Simulation summary

Crystal; Space group; Method; Remark; Result
tetragonal Y₂Au₄Zn₃Al; P4̄m2; DFT-r2SCAN; elastically unstable; density 10.2 g/cc
tetragonal CsNa₂NbO₄; I4̄2m; DFT-r2SCAN; -; ΔH_f -2.37 eV atom⁻¹